Calculated properties

According to r2SCAN+rVV10, Co2Al2S5 (No. 82) has a density of 3.52 g/cm³, an energy above competing phases of 33 meV/atom and a cohesive energy of 4.55 eV/atom. According to DFT-r2SCAN, Cr2GaGe (I4/mmm) has a density of 6.92 g/cm³, an energy above competing phases of 104 meV/atom, a cohesive energy of 3.40 eV/atom and a states at Fermi level of 0.62 per eV per atom.